Calculations on C49 TiSi₂ (Cmcm) (+1.5% uniaxial deformation along [001]) with r²SCAN+D3(BJ)-ATM yield a DOS within ~0.2 eV of E_F of 0.247 states/eV per atom, an energy relative to the unstrained structure of 2.813 meV atom⁻¹ and a uniaxial stress (+ tensile, − compressive) of 4.266 GPa.
With DFT-PBEsol, we obtain for orthorhombic Nb1 Pt1 Zn1 (Cmcm) an atomic volume of 16 A^3/atom.
Calculations on Mg2VTaN4 (P2/m) with SevenNet-0 (machine-learned potential) yield a Voigt–Reuss–Hill shear modulus of 64.55 GPa, a modulus of elasticity (Hill average) of 174.5 GPa, a Poisson's ratio (Hill) of 0.351, a polycrystalline longitudinal sound velocity of 6.426 km/s, a transverse elastic wave velocity in the polycrystal of 3.075 km/s and a θ_D from elastic constants of 474.2 K.
With DFT-HSE06, we obtain for trigonal Ba1 Cu2 Mg1 Si2 (P3̄m1) an atomic volume of 20 A^3/atom.
Calculations on tetragonal Al1 In2 Lu1 (P4/mmm) with HSE12s yield an elastic stiffness constant C33 of 106.3 GPa, an elastic stiffness constant C44 of 33.61 GPa, a Poisson's ratio (Hill) of 0.265, a polycrystalline longitudinal sound velocity of 3.722 km/s, a transverse elastic wave velocity in the polycrystal of 2.104 km/s and a θ_D from elastic constants of 247.6 K.
With DFT-PBEsol, we obtain for Sc3Cu2Zn (P4/mmm) (remark: without LO-TO splitting) a highest phonon wavenumber at q = 0 (without LO–TO splitting) of 237 cm-1.
Calculations on cubic In1 Pt1 Ti1 Zn1 (F4̄3m) with MACE-MPA-0 (machine-learned potential) (remark: without LO-TO splitting) yield a highest phonon wavenumber at q = 0 (without LO–TO splitting) of 178 cm-1.
Calculations on InSbTe3 (R3m) (+1.5% shear strain between [1-100] and [0001]) with HSE06+D3(BJ) yield a calculated minimum direct band gap of 0.880 eV.
Calculations on rhombohedral ordered In₁.₅Ga₀.₅Se₃ (R3) with DFT-PBEsol yield an atomic volume of 24 A^3/atom.
Calculations on tetragonal ordered Ti₀.₅Zr₀.₅ (I4/mmm) with DFT-PBEsol yield a DOS within ~0.2 eV of E_F of 1.508 states/eV per atom.
Calculations on monoclinic Ir3 La4 Ni1 (Pm) with DFT-PBEsol yield a polycrystalline longitudinal sound velocity of 2.695 km/s, a transverse elastic wave velocity in the polycrystal of 1.227 km/s and a θ_D from elastic constants of 135.4 K.
With DFT-PBEsol, we obtain for Pd7Pb (I4/mmm) a DOS within ~0.2 eV of E_F of 1.258 states/eV per atom, a Voigt–Reuss–Hill shear modulus of 46.40 GPa, a modulus of elasticity (Hill average) of 128.2 GPa, an elastic stiffness constant C11 of 211.7 GPa, an elastic stiffness constant C12 of 164.4 GPa and an elastic stiffness constant C13 of 165.6 GPa.
Calculations on Ca2InGaN2 (P4mm) (at 9 GPa) with DFT-HSE06 (remark: without LO-TO splitting) yield a highest phonon wavenumber at q = 0 (without LO–TO splitting) of 760 cm-1.
With PET-OMat-S (machine-learned potential), we obtain for tetragonal B2 N1 P1 (P4̄m2) ((110)-plane biaxial strain: +3%) an energy relative to the unstrained structure of 23.77 meV atom⁻¹ and a mean in-plane normal stress in the tension-positive convention of 14.13 GPa.
Calculations on InGa2N2As (Imm2) (-1.5% biaxial strain in the (001) plane) with DFT-r2SCAN yield an atomic volume of 16 A^3/atom.
Calculations on MgTlAsCl6 (P312) with rVV10+SOC yield an atomic volume of 28 A^3/atom.
Calculations on hexagonal Mo1 N4 Ti2 Zr1 (P6̄m2) with optB88-vdW (remark: doubtful: it includes the strain energy of another functional's geometry) yield a heat of formation of -1.4 eV per atom.
Calculations on monoclinic N2 O1 S3 (Cc) (8 GPa) with DD-r²SCANH yield a calculated bandgap energy of 3.1 eV.
With DFT-PBEsol, we obtain for orthorhombic C4 Mo1 Nb2 Ta1 (Pmmm) a wavenumber of the lowest-lying optical phonon at the Brillouin zone centre (negative if imaginary) of 83.19 cm-1.
With DFT-PBEsol, we obtain for cubic Al2 Mo1 Ni1 (Fm3̄m) ((001)-plane biaxial strain: +2%) a (ρλ)_ab of 6.976 10⁻¹⁶ Ω m², a ρλ along the c-axis of 7.311 10⁻¹⁶ Ω m² and a mean in-plane normal stress in the tension-positive convention of 4.148 GPa.
Calculations on tetragonal Ir1 Pt1 Sn4 (P4/mmm) with DFT-HSE06 yield a DOS within ~0.2 eV of E_F of 0.225 states/eV per atom.
Calculations on LuGa3Al2P6 (P3m1) with MACE-MPA-0 (machine-learned potential) yield an atomic volume of 22 A^3/atom.
With DFT-r2SCAN, we obtain for Ca5NbO6 (C2/m) (-1.2% uniaxial strain along [100]) a DOS within ~0.4 eV of E_F of 0.503 states/eV per atom, an energy relative to the unstrained structure of 1.122 meV atom⁻¹ and a uniaxial stress (+ tensile, − compressive) of -2.291 GPa.
Calculations on trigonal F6 Mg1 Zn2 (P3̄1m) (12 GPa) with DFT-r2SCAN (remark: without LO-TO splitting) yield a highest phonon wavenumber at q = 0 (without LO–TO splitting) of 552 cm-1.